First-principles data

crystal	symmetry	functional	ΔE_f [eV per atom]
Sr2P2O7 (strontium pyrophosphate)	C2/m, monoclinic	DFT (r2SCAN)	-3.0
YSeF (yttrium fluoroselenide)	P6_3mc, hexagonal	DFT-PBEsol	-2.8